Calculated properties

MoAl₂ (Cmcm), (001) face, d_slab = 9.2 Å
functional: HSE06
work function φ: 4.1 eV

Au₂Ag₇Ga₂ (C2/m), (010) face, d_slab = 12.0 Å
functional: r2SCAN+SOC
work function φ: 4.4 eV